Simulation summary

r2SCAN run on Au5In2Ga2 in C2/m (remark: elastically unstable) finished: density = 11.7 g/cm³
r2SCAN run on ZrS2 in P21/m finished: calculated least direct gap = 1.58 eV
r2SCAN run on Al2AuPt9 in No. 123 finished: states at Fermi level with spin-orbit coupling = 0.95 per eV per atom
HSE06 run on DyLiO2 in No. 62 (remark: 4f levels left out) finished: calculated band gap = 6.29 eV